DFT results

Li3AlGa2O6 (C2/m) was studied in PBEsol, where its harmonic average of the effective mass of holes over crystal directions equals 1.607 mₑ, its isotropic shear modulus μ (Hill approximation) equals 87.78 GPa, its Hill Young's modulus EH equals 217.1 GPa, its VRH Poisson's ratio equals 0.237 and its aggregate compressional wave velocity VP equals 7.464 km s⁻¹. orthorhombic AgAl (Pnma, #62) was studied in HSE06, where its calculated band gap equals 0.00 eV.